Simulation summary

* rhombohedral HfTi₂B₆ (R3̄m): WC (remark: doubtful: it includes the strain energy of another functional's geometry) energy of mixing from TiB2 and HfB2 in the P6/mmm structure 20.87 meV/atom